DFT results

hydrogen in-diffusion at Ti(0001), 1.9 H atoms/nm², from its most stable site on the surface to that up to 2.15 Å deep, no tunneling by r2SCAN+rVV10 + harmonic transition-state theory on rescaled rev-vdW-DF2 geometries and vibrations (remark: the same calculation in rev-vdW-DF2 missed its lab check; magnetic, but relaxed without spin) → common logarithm of the first-order rate constant (s⁻¹) at 200 °C 2.1, common logarithm of the first-order rate constant (s⁻¹) at 300 °C 4.1, common logarithm of the first-order rate constant (s⁻¹) at 400 °C 5.4